Simulation summary

Compound  Space group  Theory  Result
Ge3 Ir4 La2 Sc1  P-4m2  DFT (r2SCAN)  elastic modulus c<sub>11</sub> 214 GPa; elastic modulus c<sub>12</sub> 120 GPa; elastic modulus c<sub>13</sub> 115 GPa; elastic modulus c<sub>33</sub> 214 GPa; elastic modulus c<sub>44</sub> 49.9 GPa; elastic modulus c<sub>66</sub> 67.7 GPa
C<sub>16</sub>H<sub>22</sub>CdN<sub>4</sub>O<sub>8</sub>  P-1  r2SCAN+rVV10  elastic modulus c<sub>11</sub> 40.9 GPa; elastic modulus c<sub>12</sub> 16.2 GPa; elastic modulus c<sub>13</sub> 8.4 GPa; elastic modulus c<sub>22</sub> 62.2 GPa; elastic modulus c<sub>23</sub> 22.1 GPa; elastic modulus c<sub>33</sub> 38.3 GPa
Fe5 O24 P6 W1  P1  r2SCAN+U  elastic modulus c<sub>44</sub> 50.0 GPa; elastic modulus c<sub>55</sub> 50.0 GPa; elastic modulus c<sub>66</sub> 50.0 GPa; elastic modulus c<sub>14</sub> 8.7 GPa; elastic modulus c<sub>15</sub> -2.3 GPa; elastic modulus c<sub>16</sub> 0.0 GPa
Al7 Ca3 Pd4  C2/m  DFT (r2SCAN)  elastic modulus c<sub>44</sub> 56.3 GPa; elastic modulus c<sub>55</sub> 28.8 GPa; elastic modulus c<sub>66</sub> 40.6 GPa; elastic modulus c<sub>15</sub> -12.0 GPa; elastic modulus c<sub>25</sub> 3.2 GPa; elastic modulus c<sub>35</sub> 8.9 GPa
Fr3 H7 W1  Fmm2  DFT (r2SCAN)  elastic modulus c<sub>11</sub> 29.7 GPa; elastic modulus c<sub>12</sub> 15.5 GPa; elastic modulus c<sub>13</sub> 13.5 GPa; elastic modulus c<sub>22</sub> 37.0 GPa; elastic modulus c<sub>23</sub> 13.8 GPa; elastic modulus c<sub>33</sub> 32.9 GPa
Ca5Si2As  I4/mcm  DFT (r2SCAN)  elastic modulus c<sub>11</sub> 103 GPa; elastic modulus c<sub>12</sub> 20.6 GPa; elastic modulus c<sub>13</sub> 24.7 GPa; elastic modulus c<sub>33</sub> 66.4 GPa; elastic modulus c<sub>44</sub> 32.9 GPa; elastic modulus c<sub>66</sub> 41.8 GPa
SrLa2TeO7  P21/c  DFT (r2SCAN)  elastic modulus c<sub>46</sub> -7.1 GPa
Mg2 Ni1 O3  Immm  r2SCAN+U  elastic modulus c<sub>11</sub> 357 GPa; elastic modulus c<sub>12</sub> 100 GPa; elastic modulus c<sub>13</sub> 85.8 GPa; elastic modulus c<sub>22</sub> 337 GPa; elastic modulus c<sub>23</sub> 99.7 GPa; elastic modulus c<sub>33</sub> 352 GPa
Se5 Si1 Y6  C2/m  DFT (r2SCAN)  elastic modulus c<sub>11</sub> 136 GPa; elastic modulus c<sub>12</sub> 41.7 GPa; elastic modulus c<sub>13</sub> 56.1 GPa; elastic modulus c<sub>22</sub> 135 GPa; elastic modulus c<sub>23</sub> 57.1 GPa; elastic modulus c<sub>33</sub> 119 GPa
ZnCo(HPO<sub>3</sub>)<sub>2</sub>·5H<sub>2</sub>O  P-1  r2SCAN+U  elastic modulus c<sub>44</sub> 13.6 GPa; elastic modulus c<sub>55</sub> 12.8 GPa; elastic modulus c<sub>66</sub> 5.0 GPa; elastic modulus c<sub>14</sub> 1.5 GPa; elastic modulus c<sub>15</sub> -1.9 GPa; elastic modulus c<sub>16</sub> 2.5 GPa
Mn1 P2 S6  R3  r2SCAN+rVV10  elastic modulus c<sub>11</sub> 95.2 GPa; elastic modulus c<sub>12</sub> 23.4 GPa; elastic modulus c<sub>13</sub> 3.1 GPa; elastic modulus c<sub>33</sub> 31.4 GPa; elastic modulus c<sub>44</sub> 6.4 GPa; elastic modulus c<sub>14</sub> -0.4 GPa
Ge1 In1 Ni2 O6  P1  r2SCAN+U  elastic modulus c<sub>45</sub> -5.8 GPa; elastic modulus c<sub>46</sub> -15.8 GPa; elastic modulus c<sub>56</sub> -5.9 GPa